crystal	symmetry	theory	effective mass of electrons [m_0]
AgRhS2	P3m1	SCAN	0.32